Simulation summary

[MACE-MPA-0 (machine-learned potential)] Ba2YZn4O8 (Cmmm, no. 65): softest optical mode frequency at q = 0 (negative if unstable) = -123.4 1/cm
[PET-OMat-S (machine-learned potential)] In2GaSbAs2 (Imm2, no. 44): softest optical mode frequency at q = 0 (negative if unstable) = 52.31 1/cm
[PET-OMAD-S (machine-learned potential)] GaAlAsSb (R3m, no. 160): softest optical mode frequency at q = 0 (negative if unstable) = 52.44 1/cm
[MACE-MPA-0 (machine-learned potential)] Pb2SnTiO6 (P4/mmm): softest optical mode frequency at q = 0 (negative if unstable) = -235.7 1/cm
[SevenNet-0 (machine-learned potential)] MgRu2 (Fd-3m, no. 227): softest optical mode frequency at q = 0 (negative if unstable) = 59.91 1/cm
[DFT (PBEsol)] Pb3ZrHf2O9 (Cm): softest optical mode frequency at q = 0 (negative if unstable) = 33.39 1/cm
[SevenNet-0 (machine-learned potential)] NbZrTiO6 (P3m1, no. 156): softest optical mode frequency at q = 0 (negative if unstable) = 94.16 1/cm
[PET-OMat-S (machine-learned potential)] PtNiAs (P4/nmm): softest optical mode frequency at q = 0 (negative if unstable) = 31.03 1/cm
[MACE-MPA-0+D3(BJ) (machine-learned potential)] Y2AlInN4 (R3m, no. 160): softest optical mode frequency at q = 0 (negative if unstable) = 83.60 1/cm
[PET-OMAD-S (machine-learned potential)] SnSi4C5 (P3m1, no. 156), +1.6% biaxial strain in the (0001) plane: softest optical mode frequency at q = 0 (negative if unstable) = 99.27 1/cm
[MACE-MPA-0+D3(BJ) (machine-learned potential)] beta-tellurium trioxide, +1.12% shear strain between [0001] and [11-20]: softest optical mode frequency at q = 0 (negative if unstable) = 213.1 1/cm
[PET-OMat-S (machine-learned potential)] NbWGe2Si2 (Amm2, no. 38): softest optical mode frequency at q = 0 (negative if unstable) = 133.9 1/cm
[DFT (PBEsol)] MgLi2 (Fd-3m, no. 227), +1% biaxial strain in the (001) plane (remark: doubtful): softest optical mode frequency at q = 0 (negative if unstable) = 40.36 1/cm
[r2SCAN meta-GGA] C1b MnPtSb: softest optical mode frequency at q = 0 (negative if unstable) = 162.7 1/cm
[PET-OMAD-S (machine-learned potential)] titanium monosilicide (TiSi) (Cmmm, no. 65): softest optical mode frequency at q = 0 (negative if unstable) = 188.4 1/cm
[DFT (PBE)] wurtzite MgO (P63mc), +1.6% uniaxial strain along [0001] (remark: doubtful): softest optical mode frequency at q = 0 (negative if unstable) = 157.1 1/cm
[MACE-MPA-0 (machine-learned potential)] TiNbCSi (R3m): softest optical mode frequency at q = 0 (negative if unstable) = 165.8 1/cm
[DFT-LDA] B2 silver(I) fluoride, -1% biaxial strain in the (001) plane: softest optical mode frequency at q = 0 (negative if unstable) = 183.5 1/cm
[DFT-LDA] boron nitride (BN) (P-6m2, no. 187), -3% uniaxial strain along [11-20]: softest optical mode frequency at q = 0 (negative if unstable) = 34.71 1/cm
[Stillinger-Weber (force field)] CdHgTe2 (P3m1), +1% biaxial strain in the (0001) plane: softest optical mode frequency at q = 0 (negative if unstable) = 45.23 1/cm
[DFT (PBE)] GeSi2N4 (I-42d, no. 122): softest optical mode frequency at q = 0 (negative if unstable) = 200.8 1/cm, relative permittivity ε_r (electronic contribution, averaged over directions) = 5.081, isotropically averaged refractive index n(λ → ∞) = 2.254, double refraction (n_e − n_o) = 0.000
[DFT (PBEsol)] Al6P5As (P3m1): softest optical mode frequency at q = 0 (negative if unstable) = 54.28 1/cm, relative permittivity ε_r (electronic contribution, averaged over directions) = 8.516
[DFT (PBEsol)] potassium tetrachloroplatinate(II) (K2PtCl4) (P4/mmm, no. 123): softest optical mode frequency at q = 0 (negative if unstable) = 80.00 1/cm
[DFT (PBE)] Pb2InNbO6 (Amm2): softest optical mode frequency at q = 0 (negative if unstable) = 47.41 1/cm, relative permittivity ε_r (electronic contribution, averaged over directions) = 5.625, isotropically averaged refractive index n(λ → ∞) = 2.372
[PET-OMAD-S (machine-learned potential)] LiAu2Sb2 (I4/mmm, no. 139): softest optical mode frequency at q = 0 (negative if unstable) = -143.4 1/cm
[DFT (PBE)] Cu2AuAl (Fm-3m, no. 225), at 7.5 GPa: softest optical mode frequency at q = 0 (negative if unstable) = 163.3 1/cm
[DFT (PBEsol)] B2NP (R3m), +0.8% biaxial strain in the (11-20) plane: softest optical mode frequency at q = 0 (negative if unstable) = 290.8 1/cm
[MACE-MPA-0 (machine-learned potential)] TiIrO4 (Cmmm), +2% uniaxial strain along [001], other dimensions held: softest optical mode frequency at q = 0 (negative if unstable) = -197.9 1/cm
[PET-OMat-S+D3(BJ) (machine-learned potential)] cinnabar-type mercury telluride, -1% biaxial strain in the (0001) plane: softest optical mode frequency at q = 0 (negative if unstable) = 28.74 1/cm
[r²SCAN+D3(BJ)-ATM] PAsO4 (Cmcm, no. 63): softest optical mode frequency at q = 0 (negative if unstable) = -299.6 1/cm
[SevenNet-0 (machine-learned potential)] Al2Ga2SiO8 (C2/m, no. 12): softest optical mode frequency at q = 0 (negative if unstable) = 105.5 1/cm
[MACE-MPA-0+D3(BJ) (machine-learned potential)] HfZr2SiO8 (P-4m2, no. 115): softest optical mode frequency at q = 0 (negative if unstable) = -248.1 1/cm